Calculated properties

amorphous oxide with a metal composition of In:Ga:Zn = 1:3:2, Zn atom (bonded to 4 O at 1.89 to 2.11 Å), non-defective cell, melt-quench realization 8; HSE06 on r²SCAN geometries (remark: such values missed their lab check; a learned potential made the glass); QCC C_Q for Zn-67 -23.7 MHz
aluminium nitride, substitutional Sc on the Al site complexed with substitutional Si on the Al site (Sc_Al–Si_Al), charge 0, spin 1/2, about C1 symmetry, nucleus: Al with 4 N at 1.86 to 1.91 Å, 5.29 Å from the atom with the most spin; PBEsol on HSE06 geometries (remark: the isotropic part lacks core polarization); ²⁷Al Fermi contact coupling A_iso 41.2 MHz; ²⁷Al dipolar hyperfine coupling b (A∥ = a_iso + 2b) 1.30 MHz
Ga vacancy near the pseudomorphic Al0.5Ga0.5N/GaN(0001) interface, 4.1 Å into Al0.5Ga0.5N from interface 1, Ga-face (0001) GaN against Al0.5Ga0.5N, site bonded to 4 N; HSE06 (remark: one site in one model; this method missed its lab check); vertical trap level above EV of GaN, charge state 0 → -1 2.03 eV; E(q = -1, geometry of q = 0) − E(q = -1, relaxed geometry) 0.65 eV; vertical trap level above EV of GaN, charge state -1 → 0 0.81 eV; E(q = 0, geometry of q = -1) − E(q = 0, relaxed geometry) 0.57 eV; mass-weighted structural difference between the equilibrium geometries in charge states 0 and -1 1.8 amu^½ Å
gas-phase ligand-exchange reaction RhCl3 + SiH2Cl2 → RhHCl2 + SiHCl3; ωB97X-D3(BJ) (remark: a ground state's spin is unsure); entropy of activation at 298 K and 1 bar (singlet pathway, from separated reactants) -184.9 J/(mol K); ΔZPE‡ (singlet, relative to separated reactants) 1.7 kJ mol⁻¹
reactant complex of the gas-phase ligand exchange Al(CH3CH(CH3)O)(CH3)2 + In(CH3)3 → Al(CH3)3 + In(CH3CH(CH3)O)(CH3)2, spin multiplicity 1; ωB97M-V//ωB97X-D3(BJ) (remark: not checked against measurements); relative enthalpy at 298 K (vs. separated reactants) -50.8 kJ mol⁻¹
NO on Mo(110) with preadsorbed ethylbenzene (1.7 molecules/nm²), 1.75 nm² cell, PhEt: ethylbenzene; rev-vdW-DF2 (remark: this method missed its lab check on clean surfaces; the search may have missed a lower arrangement of the layer; the clean surface's cell may differ in width); shift in adsorption energy vs. the clean surface (positive if weaker) -0.10 eV
gas-phase dissociative electron attachment e⁻ + MoCpF2 → MoCpF + F⁻; CCSD(T)//ωB97X-D3(BJ) (remark: not checked against measurements; a ground state's spin is unsure); thermodynamic threshold energy at 0 K 1.41 eV
bixbyite indium sesquioxide, substitutional Mg on the In site complexed with substitutional Mg on the In site (Mg_In–Mg_In), charge -1, spin 1/2, on the In site with 6 O at a mean 2.18 Å and the In site with 6 O at a mean 2.19 Å, about C1 symmetry, nucleus: O with 1 Mg at 2.10 Å and 3 In at 2.17 to 2.24 Å, 2.62 Å from the atom with the most spin; HSE06 (remark: this charge is never the stable one); p contribution to the site's PAW-sphere spin magnetisation 0.080 electrons
germanium, Zn interstitial defect (Zn_i), at the measured lattice, charge +1, spin 1/2, about Td symmetry, nucleus: Zn with 10 Ge at 2.56 to 2.88 Å, part of the defect and with the most spin; PBEsol on HSE06 geometries (remark: probably depends on the cell's size); CQ(⁶⁷Zn) 0.00 MHz; atomic spin population (Voronoi partitioning) 0.189 electrons
β-Si3N4(0001) with 6.0 NH2 and 6.0 NH per nm², reaction N-WF3(NH2)2* + NH3 → N-WF2(NH2)3* + HF (co-reactant's ligand exchange; following N-H* + WF6 → N-WF5* + HF and then N-WF5* + NH3 → N-WF4(NH2)* + HF and then N-WF4(NH2)* + NH3 → N-WF3(NH2)2* + HF; the grafted W is bonded to one N of the surface; one surface proton has also moved), 1.50 nm² cell; transition-state theory on HSE06-D3(BJ)//r²SCAN+rVV10 with a ωB97M-V cluster correction (remark: r2SCAN+rVV10 missed its lab check on barriers; a higher saddle may lie on the way; other bonds change too; the products lie above the transition state); log10 surface reaction rate constant (s⁻¹, from the adsorbed state, 100 °C) 3.6; log10 surface reaction rate constant (s⁻¹, from the adsorbed state, 200 °C) 6.0; log10 surface reaction rate constant (s⁻¹, from the adsorbed state, 300 °C) 7.6; log10 surface reaction rate constant (s⁻¹, from the adsorbed state, 400 °C) 8.7
elementary reaction cyclo[CH2CH2CH2CH2CH2CH2]_ads → cyclo[CH2CH2CH2CH2CH2CH]_ads + H_ads over Si/Ti-terminated C54-type TiSi2(131) (axis setting a < b < c); r²SCAN+rVV10//rev-vdW-DF2 (remark: the same calculation in rev-vdW-DF2 missed its lab check); Ea from the adsorbed reactant 0.97 eV; apparent activation energy relative to the gas-phase reactant 0.10 eV
diffusion of the pair of substitutional Ru and a vacancy on Al sites in bulk Al3Sc; r2SCAN (remark: this method missed its lab check); migration energy 2.03 eV
gallium monophosphide, substitutional Si on the Ga site complexed with a vacancy on the Ga sublattice (Si_Ga–V_Ga), charge 0, spin 1, about Cs symmetry, nucleus: P with 4 Ga at 2.36 to 2.38 Å, 3.84 Å from the atom with the most spin, mean of 2 alike; PBEsol on HSE06 geometries; atomic spin population (Voronoi partitioning) 0.047 electrons
added chlorine atom in amorphous Ti35Al15N50, in one cell, at the most stable site, with nearby atoms Al 2.30, Ti 2.59, Ti 2.60, Al 2.77 Å away; r2SCAN (remark: a most stable site has a host atom moved to another place, and a lower one may have been missed; a learned potential made the glass); Bader charge on Cl -0.86 e; approximate V̄_Cl per atom 8.3 Å^3; Δμ_cell from adding Cl -0.25 μB; displacement of the most displaced host atom (N) 3.95 Å
wurtzite GaN in P63mc, B on Ga's site next to Mn on Ga's site, charge +2, spin 1, about Cs symmetry, nucleus: Ga with 4 N at 1.93 to 2.03 Å, 3.19 Å from the atom with the most spin, mean of 2 alike; HSE06; nuclear quadrupole coupling constant (NQCC) of gallium-69 22.0 MHz; EFG asymmetry parameter η 0.26; atomic spin population (Voronoi partitioning) 0.008 electrons; s-orbital spin population in the atom's PAW sphere 0.003 electrons; p contribution to the site's PAW-sphere spin magnetisation 0.006 electrons
zirconium disilicide in Cmcm, substitutional Ti on the Zr site (Ti_Zr), rich limits from the elemental reference phases or the onset of spontaneous vacancy formation, neglecting secondary compound phases; PBEsol on r²SCAN geometries (remark: not checked against measurements); solution energy of Ti under Zr-rich conditions, relative to bulk Ti 0.53 eV; solution energy of Ti under Si-rich conditions, relative to bulk Ti -1.75 eV
amorphous In-Ga-Zn oxide (In:Ga:Zn = 4:1:1), O atom (bonded to 3 In and 1 Zn; 3.20 Å from the defect) at interstitial H (charge -1; as H on metal; nearest metals Zn at 1.7 Å, In at 1.9 Å, In at 3.1 Å, Zn at 3.2 Å and In at 3.2 Å); r2SCAN (remark: not checked against measurements; a learned potential made the glass; usually not the lowest form at this charge; without the cell's charged background, about 0.2 eV higher per unit of positive charge; with the core hole its sign may differ); initial-state contribution to the O 1s binding energy shift from the average over O atoms in the defect-free film -0.65 eV; initial-state oxygen 1s core-electron binding energy minus that of the same atom without the defect -0.03 eV
amorphous indium-zinc oxide (1:1 In:Zn), O atom (bonded to 1 In and 3 Zn; 3.06 Å from the defect) at interstitial H (charge +1; as a hydroxyl; nearest metals Zn at 2.3 Å, Zn at 2.3 Å, Zn at 2.6 Å, In at 2.6 Å and In at 2.8 Å); HSE06 on r²SCAN geometries (remark: such values missed their lab check; a learned potential made the glass); ¹⁷O quadrupolar coupling constant C_Q 3.72 MHz
dissociation of adsorbed HCOOH into COOH* and H* on Rh(211) bearing 1.7 hexafluoroacetylacetonate per nm², 1.78 nm² cell, hfac: hexafluoroacetylacetonate; harmonic transition-state theory on r²SCAN+rVV10//rev-vdW-DF2 (remark: the same calculation in rev-vdW-DF2 missed its lab check on clean surfaces' barriers; the layer has a lower arrangement that the search missed; the search may have missed a lower arrangement of the layer; any barrier to entering the layer is left out; the saddle is mainly another motion than the bond's breaking; the slab's lower magnetic state isn't used); decadic logarithm of the reactive sticking coefficient at 300 °C in the absence of blocking by the layer 0.0
an antiparallel bilayer of MgBr2 on HfSe2 in AbC BaC stacking, sites lettered from the bottom, anions in capitals, strained to a common lattice; HSE06 on r²SCAN+rVV10 geometries (remark: not checked against measurements); E_VBM(Γ) − E_vac (top side) -6.110 eV; layer 1 contribution to the VBM (layers counted from the bottom) 100 %; layer 2 contribution to the VBM (layers counted from the bottom) 0.00 %; M-valley conduction band edge Ec relative to the vacuum level on the upper side -4.733 eV; CBM weight on layer 1 from the bottom 100 %; CBM weight on layer 2 from the bottom 0.00 %
near-interface oxygen vacancy in a-Al2O3/a-SiO2, 6.1 Å into the amorphous SiO2 from interface 1, total charge 0, reaction: among the atoms of Si-Si + HF, a step that breaks F-H and forms Si-H and Si-F; HSE06 + transition-state theory with a kT/h prefactor (remark: one path at one site in one model; a more direct path may be much lower; may include a change elsewhere in the stack; not checked against measurements); log10 kr (s⁻¹, ZPE-corrected, T = 125 °C) -40.3; log10 kr (s⁻¹, ZPE-corrected, T = 400 °C) -18.3
freestanding rutile-type GeO2 (P42/mnm) nanosheet with (100) faces and a thickness of 6 cation layers, 2×2 supercell, 5 H2O adsorbed on each surface per 51 Å² cell; r²SCAN+rVV10 (remark: this method missed its lab check); surface energy (mean of both faces, relative to the crystal and free H2O at 0 K) -0.4 J/m^2; ΔE_ads per H2O vs. the bare slab (exothermic if negative) -1.163 eV
O vacancy with added F near the interface of amorphous Al2O3 on SnO(001), 1.1 Å from interface 1 on the amorphous Al2O3 side; HSE06+D3(BJ) (remark: one site in one model); total spin moment in charge state +1 0.00 μB; nearest-neighbour distance of the F atom (F–Al), q = +1 1.757 Å; IAO charge of the F atom, charge state +1 -0.49 e
layered hexagonal (held flat) AlN with Mg on 16.7% of the cation sites and Ti on 16.7% of the cation sites, clamped to the wurtzite phase's (0001) plane at -3% biaxial strain, one quasi-random Al32Mg8Ti8N48 cell; PBEsol (remark: not checked against measurements); a-axis lattice parameter 3.097 Å; lattice constant c 4.555 Å
O vacancy with added F near the SiO2/Si(001) interface (model 2), 0.8 Å from interface 1 on the Si side; HSE06 (remark: one site in one model; shallow levels aren't counted); energetically favored charge state with EF at the VBM of silicon 1 e; stable charge state with the Fermi level at the conduction band minimum of Si -1 e
initial complex formed between InCl3 and CH3SH in the gas phase before protolytic cleavage to In(CH3S)Cl2 and HCl, spin multiplicity 1; PBE0-D3(BJ)//ωB97X-D3(BJ) (remark: not checked against measurements); relative enthalpy at 298 K (vs. separated reactants) -90.3 kJ mol⁻¹
Cl-loss channel forming NbF4⁻ in DEA to gaseous NbF4Cl; CCSD(T)//ωB97X-D3(BJ) (remark: not checked against measurements); thermodynamic threshold energy at 0 K 1.88 eV
4H-carborundum, substitutional Al on the C site (Al_C), hexagonal C site, spin moment 1 μB in charge state 0 and 0 μB in charge state -1, metastable in charge state -1; HSE06 (remark: the same atoms are lower as another defect; such barriers missed their lab check, and real ones can be far lower); classical activation energy for electron capture at charge 0, from the CC diagram 0.62 eV; Marcus electron-capture barrier, q = 0 0.60 eV; Marcus barrier height for hole trapping at the defect with charge -1 1.54 eV
Ni(dmap)2 adsorbed on Ni/Si-terminated NiSi(111) precovered with 2.6 N(CH3)2 per nm², 1.54 nm² cell, dmap: 1-dimethylamino-2-propoxide; rev-vdW-DF2 (remark: the layer rearranges into a higher form than its reference, and a lower one may exist); r_max(C–N), adsorbate-internal bonds 1.50 Å; Ni–N bond length in the adsorbate 2.12 Å
monoclinic ZrO2 (-111) slab, initially bare and then modified by exchanging O for 2 F (6.8 per nm²), recoil ejection of ZrF from the surface, outward-normal kick to the whole ZrF group incl. shared ligands, 4 Zr-O, 3 Zr-F and 1 F-Zr bonds to the surface, Zr 2.95 Å below the highest atom, 1.33 nm² cell, 0 K, one trajectory, 14.21 eV recoil, departing fragment = kicked atoms plus ligands that stayed on them, minus any that broke away; r²SCAN molecular dynamics (remark: may be off, as the trajectory didn't conserve energy well); Δz(t = 107.62 fs) of the outgoing fragment 3.51 Å; Δz(t = 136.34 fs) of the outgoing fragment 4.02 Å; Δz(t = 175.34 fs) of the outgoing fragment 4.51 Å; Δz(t = 217.34 fs) of the outgoing fragment 5.02 Å; Δz(t = 253.34 fs) of the outgoing fragment 5.51 Å
H_i in the interfacial region of Al2O3 on Ge(001), 0.2 Å into the Ge from interface 1, the upper (001) face of Ge against Al2O3, bonded to 1 O at charge +1, bonded to 1 Ge at charge -1, Fermi level at the VBM of Ge, against H2 molecules; HSE06 (remark: one site in one model; not checked against measurements); formation energy (q = -1) 0.75 eV
layered hexagonal (held flat) GaN with Li on 2.08% of the cation sites and Si on 4.17% of the cation sites, stress-free, one quasi-random Ga45Si2LiN48 cell; LDA (remark: not checked against measurements); energy relative to the wurtzite phase 463.1 meV per formula unit